{"formula": "KBa2Ta3O10", "sg": "#38", "xc": "r²SCAN", "effective mass of electrons [m_0]": 0.45}
{"formula": "NiCr2S4", "sg": "C2/m", "xc": "r²SCAN", "effective mass of electrons [m_0]": 0.92}
{"formula": "InGeTe3", "sg": "#148", "xc": "r²SCAN", "effective mass of electrons [m_0]": 0.14}
{"formula": "NaBeSb", "sg": "P63/mmc", "xc": "r²SCAN", "effective mass of electrons [m_0]": 0.51}
{"formula": "CuScTe2", "sg": "P63mc", "xc": "r²SCAN", "effective mass of electrons [m_0]": 0.78}
{"formula": "tin(IV) sulfide", "sg": "#122", "xc": "r²SCAN+rVV10", "effective mass of electrons [m_0]": 0.34}
{"formula": "BiSbO2I2", "sg": "#99", "xc": "r²SCAN+rVV10", "effective mass of electrons [m_0]": 0.30}
{"formula": "bismuth trichloride", "sg": "#155", "xc": "r²SCAN+D4", "effective mass of electrons [m_0]": 0.67}
{"formula": "tetragonal cuprous sulfide", "xc": "r²SCAN", "effective mass of electrons [m_0]": 0.29}
{"formula": "zinc indium selenide", "sg": "#11", "xc": "r²SCAN", "effective mass of electrons [m_0]": 0.14}
{"formula": "scandium triiodide", "sg": "#148", "xc": "r²SCAN", "effective mass of electrons [m_0]": 2.17}
{"formula": "AgScTe2", "sg": "#156", "xc": "r²SCAN", "effective mass of electrons [m_0]": 0.70}
{"formula": "CaPbSb2I4", "sg": "#156", "xc": "r²SCAN+rVV10", "effective mass of electrons [m_0]": 0.17}
{"formula": "cesium iodate", "sg": "#160", "xc": "r²SCAN+rVV10", "effective mass of electrons [m_0]": 0.66}
{"formula": "Tl3I2Br", "sg": "#65", "xc": "r²SCAN+rVV10", "effective mass of electrons [m_0]": 0.37}
{"formula": "NbS2ICl", "sg": "#8", "xc": "r²SCAN+rVV10", "effective mass of electrons [m_0]": 1.45}
{"formula": "Rb2AgPdI5", "sg": "#123", "xc": "r²SCAN+rVV10", "effective mass of electrons [m_0]": 0.23}
{"formula": "chalcopyrite InAlAs2", "xc": "r²SCAN", "effective mass of electrons [m_0]": 0.09}
{"formula": "Hg2GeSe2S2", "sg": "#4", "xc": "r²SCAN", "effective mass of electrons [m_0]": 0.15}
{"formula": "YSnSbO6", "sg": "Pna21", "xc": "r²SCAN", "effective mass of electrons [m_0]": 0.39}
{"formula": "Na2TlAlS4", "sg": "#82", "xc": "r²SCAN", "effective mass of electrons [m_0]": 0.48}
{"formula": "LiGe2Cl3", "sg": "#164", "xc": "r²SCAN+D4", "effective mass of electrons [m_0]": 0.08}
{"formula": "MoSBr", "sg": "#216", "xc": "r²SCAN+rVV10", "effective mass of electrons [m_0]": 0.78}
{"formula": "NeAs2", "sg": "#194", "xc": "r²SCAN+D4", "effective mass of electrons [m_0]": 0.33}